Simulation summary

* fluorinated bixbyite In2O3(111), with 10.1 F per nm², surface In atom (bonded to 3 O and 3 F; 1.9 Å below the surface's top heavy atom; one of 3 alike): HSE06 ΔSCF on r2SCAN+rVV10 geometries (remark: its lab check passed, but had no case like this; one of several forms of this termination; its calibration, in a metal, may not carry over) In 3d5/2 core-electron binding energy (CEBE) relative to vacuum after calibration to a single measured line 451.43 eV
* amorphous InGaZnO4 with 6.9 OH per nm², surface In atom (bonded to 4 O, and to 2 F of the adsorbate; 1.3 Å below the adsorbate-free surface's top heavy atom) beside intact adsorbed WF6, coverage 0.86 per nm²: PBEsol ΔSCF on r2SCAN+rVV10 geometries (remark: its lab check passed, but had no case like this; one small patch, and a learned potential made the glass; the surface is metastable, as it has a lower form; its calibration, in a metal, may not carry over; a bond of the surface opens) In 3d5/2 binding energy (referenced to the vacuum level of the adsorbate-free surface, calibrated to one measured line) 449.58 eV